Sr at the Hf position paired with Ta at the Hf position in monoclinic HfO<sub>2</sub> (charge -2, spin 1/2, about C1 symmetry, nucleus: O with 1 Hf at 1.98 Å, 1 Ta at 2.00 Å and 1 Sr at 2.43 Å, 2.0 Å from the atom with the most spin) was studied in r²SCAN on HSE06 geometries (remark: in a test radical the isotropic part was over 25% off the all-electron value), where its isotropic ¹⁷O hyperfine constant A<sub>iso</sub> equals 1.55 MHz and its anisotropic part b of the ¹⁷O hyperfine interaction (A∥ = a<sub>iso</sub> + 2b) equals -3.18 MHz.
Within r²SCAN on HSE06 geometries, Au at the Zr position in baddeleyite (ZrO<sub>2</sub>) (charge -2, spin 1/2, about C1 symmetry, nucleus: O with 1 Au at 2.09 Å and 3 Zr at 2.09 to 2.24 Å, 2.09 Å from the atom with the most spin) (remark: in a test radical the isotropic part was over 25% off the all-electron value) is found to have an isotropic ¹⁷O hyperfine constant A<sub>iso</sub> of -51.0 MHz and an anisotropic part b of the ¹⁷O hyperfine interaction (A∥ = a<sub>iso</sub> + 2b) of -12.9 MHz.